* slab model of the orthorhombic Pca21 HfO2 (100) surface (free-standing, 6 cation layers), c is the polar axis, O adatoms bound as peroxide, 2 per 25 Å² on each surface: HSE06 on r2SCAN+rVV10 geometries (remark: not checked against measurements; the bare film is only metastable) reaction energy per O added to the bare film as a peroxide from O2 (negative if favourable) 0.554 eV, change in ionization potential relative to the bare film (from the bulk VBM, averaged over both surfaces) 1.21 eV
* slab model of the orthorhombic Pca21 Hf0.5Zr0.5O2 (101) surface (free-standing, 8 cation layers), polar along c, Hf and Zr alternating plane by plane, strained biaxially to +1.5%, 1 OH⁻ at the positive end and 1 H⁺ at the negative end of the polarization, per 38 Å² cell: r2SCAN on r2SCAN+rVV10 geometries (remark: not checked against measurements; the bare film is only metastable) formation energy per pair of surface charges from the clean film and H2O (negative when energetically favoured) -2.750 eV
* slab model of the orthorhombic Pca21 ZrO2 (010) surface (free-standing, 6 cation layers), polar c axis, coverage of 2 HF per 27 Å² on each face: LDA on r2SCAN+rVV10 geometries (remark: not checked against measurements; the bare film is only metastable) [E(slab + n HF) − E(bare slab) − n E(HF)]/n -2.484 eV